Calculated properties

## the gas-phase reaction ZrEt4 + H2O → ZrEt3(OH) + C2H6
transition-state theory on ωB97M(2)//PBE0-D3(BJ) results
remark: not checked against measurements; the reactants first form a complex; the barrier from the reactants' complex may be much higher
log10 of the rate per molecule in s⁻¹ at a co-reactant partial pressure of 100 Pa and 200 °C: 3.4
log10 of the rate per molecule in s⁻¹ at a co-reactant partial pressure of 100 Pa and 300 °C: 3.1
log10 of the rate per molecule in s⁻¹ at a co-reactant partial pressure of 100 Pa and 400 °C: 2.9

## gas-phase reaction Bi(OtBu)3 + H2O → Bi(OH)(OtBu)2 + tBuOH
transition-state theory on r2SCAN-D4//PBE0-D3(BJ) results
remark: not checked against measurements; the barrier from the reactants' complex may be much higher
log10 of the rate per molecule in s⁻¹ at a co-reactant partial pressure of 100 Pa and 200 °C: 0.5
log10 of the rate per molecule in s⁻¹ at a co-reactant partial pressure of 100 Pa and 300 °C: 0.7
log10 of the rate per molecule in s⁻¹ at a co-reactant partial pressure of 100 Pa and 400 °C: 0.8

## gas-phase reaction Ru(acac)3 + NH3 → Ru(NH2)(acac)2 + Hacac, acac: acetylacetonato
transition-state theory on r2SCAN-D4//PBE0-D3(BJ) results
remark: not checked against measurements; the saddle lies below the separated products; a lower saddle may have been missed; the barrier from the reactants' complex may be much higher
log10 of the rate per molecule in s⁻¹ at a co-reactant partial pressure of 100 Pa and 200 °C: -9.7
log10 of the rate per molecule in s⁻¹ at a co-reactant partial pressure of 100 Pa and 300 °C: -7.5
log10 of the rate per molecule in s⁻¹ at a co-reactant partial pressure of 100 Pa and 400 °C: -6.0

## the gas-phase reaction AlMe2Cl + HF → AlMe2F + HCl
transition-state theory on ωB97M-V//PBE0-D3(BJ) results
remark: not checked against measurements; the saddle lies below the separated products; the reactants first form a complex; the barrier from the reactants' complex may be much higher
log10 of the rate per molecule in s⁻¹ at a co-reactant partial pressure of 100 Pa and 200 °C: 6.5
log10 of the rate per molecule in s⁻¹ at a co-reactant partial pressure of 100 Pa and 300 °C: 5.8
log10 of the rate per molecule in s⁻¹ at a co-reactant partial pressure of 100 Pa and 400 °C: 5.3

## gas-phase reaction TiCp(NMe2)3 + H2 → TiCpH(NMe2)2 + HNMe2
transition-state theory on PBE0-D3(BJ) results
remark: not checked against measurements
log10 of the rate per molecule in s⁻¹ at a co-reactant partial pressure of 100 Pa and 200 °C: -9.5
log10 of the rate per molecule in s⁻¹ at a co-reactant partial pressure of 100 Pa and 300 °C: -7.3
log10 of the rate per molecule in s⁻¹ at a co-reactant partial pressure of 100 Pa and 400 °C: -5.7

## gas-phase reaction Ir(iPr-amd)(chd) + NH3 → Ir(NH2)(chd) + HiPr-amd, chd: 1,3-cyclohexadiene, iPr-amd: N,N'-diisopropylacetamidinato
transition-state theory on ωB97M(2)//ωB97M-V results
remark: not checked against measurements; the saddle lies below the separated products; the barrier from the reactants' complex may be much higher
log10 of the rate per molecule in s⁻¹ at a co-reactant partial pressure of 100 Pa and 200 °C: -3.1
log10 of the rate per molecule in s⁻¹ at a co-reactant partial pressure of 100 Pa and 300 °C: -1.4
log10 of the rate per molecule in s⁻¹ at a co-reactant partial pressure of 100 Pa and 400 °C: -1.0

## gas-phase reaction Zr(NMe2)4 + H2O → Zr(NMe2)3(OH) + HNMe2
transition-state theory on ωB97M-V//PBE0-D3(BJ) results
remark: not checked against measurements; the reactants first form a complex; the barrier from the reactants' complex may be much higher
log10 of the rate per molecule in s⁻¹ at a co-reactant partial pressure of 100 Pa and 200 °C: 5.0
log10 of the rate per molecule in s⁻¹ at a co-reactant partial pressure of 100 Pa and 300 °C: 4.5
log10 of the rate per molecule in s⁻¹ at a co-reactant partial pressure of 100 Pa and 400 °C: 4.2

## gas-phase reaction In(NMe2)3 + NH3 → In(NH2)(NMe2)2 + HNMe2
transition-state theory on r2SCAN-D4//PBE0-D3(BJ) results
remark: not checked against measurements; the saddle lies below the separated products; the reactants first form a complex; the barrier from the reactants' complex may be much higher
log10 of the rate per molecule in s⁻¹ at a co-reactant partial pressure of 100 Pa and 200 °C: 5.6
log10 of the rate per molecule in s⁻¹ at a co-reactant partial pressure of 100 Pa and 300 °C: 5.0
log10 of the rate per molecule in s⁻¹ at a co-reactant partial pressure of 100 Pa and 400 °C: 4.7